{"compound": "ordered Hf₀.₅Zr₀.₅O₂", "space_group": "Pc", "system": "tungsten substituting for hafnium adjacent to an interstitial hydrogen atom, ordered phase of the alloy, minimum-energy defect configuration at each q", "method": "HSE06 hybrid DFT", "remark": "the supercell may bias an open shell's anisotropy; not checked against measurements", "ε(+1/0) − E_VBM at ΔV/V = -1.5% (hydrostatic) [eV]": 3.785, "ε(+1/0) − E_VBM at ΔV/V = +1.5% (hydrostatic) [eV]": 3.838, "(+1/0) charge transition level above the VBM at -2% biaxial strain in the (001) plane [eV]": 3.835, "(+1/0) charge transition level above the VBM at +2% biaxial strain in the (001) plane [eV]": 3.784, "ε(+1/0) − E_VBM under [100] uniaxial stress at -1% strain [eV]": 3.779, "ε(+1/0) − E_VBM under [100] uniaxial stress at +1% strain [eV]": 3.832}
{"compound": "second transition state in the aqueous cleavage of the Si-O bond of Si(CH3)(OH)2-OSiH3 (a cluster model of a low-k organosilicate) by OH⁻", "system": "3 further explicit waters, etchant at 1 mol/L, associative path; at this point: Si-O breaks", "method": "B3LYP-D4/C-PCM", "distance between the central Si and the leaving O [Å]": 2.255, "imag. freq. (abs. value) [cm^-1]": 173}
{"compound": "P21/c monoclinic phase of ZrO₂ with La dopants at 6.25% of cation sites and charge-neutralizing O vacancies at 1.56% of sites", "system": "lattice-matched to the polar phase's (001) plane under 0% biaxial strain, own minimum-energy orientation, cation disorder from a single Zr₃₀La₂O₆₃ SQS", "method": "r2SCAN meta-GGA", "remark": "not checked against measurements", "⟨ε^S⟩, static relative permittivity": 21.1, "clamped out-of-plane static dielectric constant with the long axis normal to the film and the 2-fold axis in-plane": 17.8, "average high-frequency dielectric constant ε_∞": 4.85, "lowest principal clamped static permittivity ε^S": 17.5, "intermediate principal low-frequency dielectric constant at constant strain, ionic plus electronic": 22.8, "highest principal static relative permittivity at constant strain": 23.1}
{"compound": "a 3-layer stack of InSe in AbbA BccB CaaC stacking", "system": "sites lettered from the bottom, anions in capitals", "method": "r2SCAN+rVV10", "remark": "not checked against measurements", "V_2 − V_1 (mean electrostatic potential at each layer's atoms, layers numbered from the bottom) [mV]": 11.8, "interlayer charge transfer (electrons moving from layer 1 up to layer 2) [×10¹² cm⁻²]": 0.20, "V_3 − V_2 (mean electrostatic potential at each layer's atoms, layers numbered from the bottom) [mV]": -13.7, "interlayer charge transfer (electrons moving from layer 2 up to layer 3) [×10¹² cm⁻²]": 0.40}
{"compound": "La-doped wurtzite AlN with La on 25% of cation sites", "system": "single-domain, fully relaxed Al₃₆La₁₂N₄₈ supercell, one special quasi-random structure", "method": "r2SCAN+rVV10", "clamped-ion term e33^(0) [C m⁻²]": -0.67, "e33^int [C m⁻²]": 1.78, "clamped-ion elastic stiffness C33 [GPa]": 368}
{"compound": "H adatom on Ir(111) precovered with 21.3 B atoms per nm²", "system": "slab area 1.03 × 10⁻¹⁴ cm² per cell", "method": "rev-vdW-DF2", "remark": "this method missed its lab check on clean surfaces; the surface itself rearranges; the search may have missed a lower arrangement of the layer", "formation energy referenced to gas-phase H₂ [eV]": -1.00, "adsorption energy penalty vs. the clean surface (positive = weaker binding) [eV]": -0.50}
{"compound": "capture of a free electron by vapor-phase W(CO)₅(OH₂) with dissociation to W(CO)₄(OH₂)⁻ + CO", "method": "PBE0-D3(BJ)//ωB97X-D3(BJ)", "remark": "not checked against measurements", "thermodynamic threshold (T = 0 K) [eV]": 0.41}
{"compound": "gas-phase reaction RuCp2 + C6H5OH → Ru(OC6H5)Cp + CpH", "system": "second reactant: a molecular model of a phenolic hydroxyl; surface modeled: an oxidised carbon mask, or a resist", "method": "ωB97M-V//ωB97X-D3(BJ)", "remark": "not checked against measurements; the new group bends back onto the metal, which a surface may not allow", "heat of reaction ΔH at 298 K [kJ/mol]": 230.8, "free enthalpy of reaction Δ_rG at 100 °C and 1 bar [kJ/mol]": 219.2, "free enthalpy of reaction Δ_rG at 200 °C and 1 bar [kJ/mol]": 216.7, "free enthalpy of reaction Δ_rG at 300 °C and 1 bar [kJ/mol]": 214.3, "free enthalpy of reaction Δ_rG at 400 °C and 1 bar [kJ/mol]": 212.0}